First-principles data

We ran DFT (r2SCAN) on AgAl2Au2Sr (space group P-3m1) and found that its cell parameter a is 4.417 Å, its c is 7.525 Å, its D_calc is 8.403 g/cm³, its average distance from each atom to its closest neighbor is 2.748 Å and its minimum distance between any two atoms is 2.570 Å.
When a (110) film of Ta8Zn (about 14 Å thick, with Zr for the outermost Ta) is calculated with HISS, the computed energy gap is 0.00 eV.
When Cd5InPd2 (space group P3m1) is calculated with N12, the V/N is 19.9 Å^3/atom.
We ran v2-sregTM on a hafnium atom occupying a scandium lattice site (11-fold site) in RuSc6Te2 (space group P31m) (1 in 18) and found that its density of states N(E) averaged over approximately E_F ± 0.4 eV is 0.896 states/eV per atom.
When SrAu2SnS4 (space group I222) is calculated with PET-MAD-S 1.6 (machine-learned potential), the V/N is 25.6 Å^3/atom.
When Au8In (space group I4/mmm) is calculated with hybrid DFT (HSE06), the V/N is 17.9 Å^3/atom.
We ran PET-MAD-S 1.6 (machine-learned potential) on a copper atom occupying a zinc lattice site (site 3 of 5) in Ca2InZn7 (space group C222) (1 in 21) and found that its substitutional energy is 0.34 eV.
We ran hybrid DFT (HSE06) on CoRhV6 (space group Pm-3) and found that its ν (Hill average) is 0.282, its polycrystalline longitudinal sound velocity is 7.341 km/s, its S-wave velocity of the polycrystalline material is 4.044 km/s and its θ_D from elastic constants is 576.2 K.
We ran PBEsol+DMFT on the As2Fe4Y (100) surface (space group P42/mnm) (3.6 Å film) and found that its largest local d moment surviving at long times in the paramagnet is 2.172 μB and its largest instantaneous d-shell magnetic moment is 2.551 μB.
When LuO2Rb (space group P63/mmc) is calculated with hybrid DFT (HSE06), the cell parameter a is 3.414 Å, the c is 12.97 Å, the D_calc is 7.421 g/cm³, the average distance from each atom to its closest neighbor is 2.425 Å and the minimum distance between any two atoms is 2.270 Å. Experimentally, LuO2Rb (R-3m) has a density of 7.6 g/cm³.
We ran r2SCAN+rVV10 on a neutral In vacancy (11-fold site) in ScCoIn5 (space group P4/mmm) (28-atom cell) and found that its density of states N(E) averaged over approximately E_F ± 0.4 eV is 0.446 states/eV per atom.
When Cl6CsNaRbY (space group F-43m) is calculated with DFT-PBEsol, the Voigt–Reuss–Hill shear modulus is 10.96 GPa, the Hill-averaged Young's modulus is 28.04 GPa, the largest normal-mode wavenumber at the simulation cell's Brillouin-zone center is 289.9 cm⁻¹, the ν (Hill average) is 0.279, the polycrystalline longitudinal sound velocity is 3.441 km/s and the S-wave velocity of the polycrystalline material is 1.904 km/s.
We ran r2SCAN+D3(BJ) on a nanosheet of NpI3 (neptunium triiodide) (space group Cmcm) (2 layers) and found that its computed energy gap is 1.36 eV.
We ran WC on a calcium atom occupying a lanthanum lattice site (next to 4 Fe and 10 Sn) in Fe2La3Sn7 (space group P2/m) (1 in 6) (remark: doubtful: it includes the strain energy of another functional's geometry) and found that its substitutional energy is 0.66 eV.
We ran DFT-PBEsol on a nanosheet of S2Se4Sn3 and found that its ionization potential is 6.06 eV.
We ran hybrid DFT (HSE06) on the In3MgY4 (100) surface (space group I4/mmm) (5.2 Å film) and found that its work function Φ is 3.59 eV.